Calculated properties

1. bare monoclinic HfO2(001), surface Hf atom (bonded to 6 O; 0.8 Å below the adsorbate-free surface's top heavy atom) beside reacted HF (split into F (on Hf) and H (on O)), coverage 0.95 per nm²: PBEsol ΔSCF on r²SCAN+rVV10 geometries (remark: its lab check passed, but had no case like this; the surface is metastable, as it has a lower form; its calibration, in a metal, may not carry over; other products may be lower; less sure for a transition metal in a compound) core-level Hf 4f7/2 binding energy (from the vacuum level of the adsorbate-free surface, calibrated to one measured line) 21.86 eV
2. (101) surface of α-cristobalite SiO₂ with a single-silanol density of 4.9 nm⁻², Hf atom (in C6H18HfN3; bonded to 3 N, and to 2 O of the surface) of the adsorbed product of the step O-H* + HfCp(NMe2)3 → O-Hf(NMe2)3* + CpH, θ = 0.61 nm⁻²: HSE06 ΔSCF on r²SCAN+rVV10 geometries (remark: its lab check passed, but had no case like this; its calibration, in a metal, may not carry over; the product may have lower forms; less sure for a transition metal in a compound) core-level Hf 4f7/2 binding energy (from the vacuum level of the adsorbate-free surface, calibrated to one measured line) 21.04 eV